transition-state theory on rev-vdW-DF2//r2SCAN+rVV10 run on amorphous SiO₂ surface bearing 4.1 OH groups per nm², reaction O-H* + Hf(MeCp)2Me(OMe) → O-Hf(MeCp)2Me* + MeOH (Hf(MeCp)2Me(OMe) = methoxo(methyl)bis(methylcyclopentadienyl)hafnium) at a full inhibitor layer of butylphosphonic acid (bound by BuPO3H2 + OH* → PC4H10O3* + H2O; 3.4 per nm²), 1.45 nm² cell, gas at 10 Pa (remark: not checked against measurements; a higher saddle may lie on the way; a spectator ligand has slipped on or left its metal; an unconfirmed saddle; one patch of a glass that a learned potential made; the slab has a lower form; with estimated vibrations) finished: log10 of the rate constant of the reaction from the adsorbed state in s⁻¹ (250 °C) = -23.3
transition-state theory on optB88-vdW//r2SCAN+rVV10 run on amorphous Al₂O₃ surface bearing 7.2 OH groups per nm², reaction Mo(CO)6 → Mo(CO)5* + CO at a full inhibitor layer of benzenethiol (bound by PhSH + OH* → C6H5S* + H2O; 2.7 per nm²), 1.11 nm² cell, gas at 10 Pa (remark: not checked against measurements; an unconfirmed saddle; one patch of a glass that a learned potential made; the slab has a lower form; with estimated vibrations) finished: log10 of the rate constant of the reaction from the adsorbed state in s⁻¹ (250 °C) = -13.6
transition-state theory on ωB97M-V//r2SCAN+rVV10 run on amorphous HfO₂ surface bearing 6.7 OH groups per nm², reaction O-H* + HfCp(NMe2)3 → O-Hf(C5H5)(NMe2)2* + HNMe2 (HfCp(NMe2)3 = (cyclopentadienyl)tris(dimethylamido)hafnium) at a full inhibitor layer of butylamine (bound by BuNH2 + OH* → C4H10N* + H2O; 4.2 per nm²), 1.19 nm² cell, gas at 10 Pa (remark: not checked against measurements; a higher saddle may lie on the way; from a constrained structure, not a true saddle; one patch of a glass that a learned potential made; the true top may be higher; with estimated vibrations) finished: log10 of the rate constant of the reaction from the adsorbed state in s⁻¹ (250 °C) = -20.9
transition-state theory on HSE06-D3(BJ)//r2SCAN+rVV10 run on a-Si₃N₄ surface bearing 4.3 NH₂ groups and 4.3 NH groups per nm², reaction Mo(CO)6 → MoC6O6(NH2)* (in which the surface's Si-N bond parts, with what it took from the surface in brackets) at a full inhibitor layer of methanesulfonic acid (bound by MeSO3H + NH2* → CH3SO3* + NH3; 3.4 per nm²), 1.16 nm² cell, gas at 10 Pa (remark: not checked against measurements; an unconfirmed saddle; its edge-sharing tetrahedra may be unusually reactive; one patch of a glass that a learned potential made; the slab has a lower form; with estimated vibrations) finished: log10 of the rate constant of the reaction from the adsorbed state in s⁻¹ (250 °C) = -10.1